ZrV3Si4 (Pmm2) by PET-OMat-S (machine-learned potential) (remark: doubtful: it relaxed to a cell whose proportions differ from the given one's by over 8%) → bulk modulus 142 GPa
CuFeCr4S8 (F-43m) by DFT (PBEsol) (remark: not the ground state; doubtful: it includes the strain energy of another functional's geometry) → heat of formation -0.6 eV atom⁻¹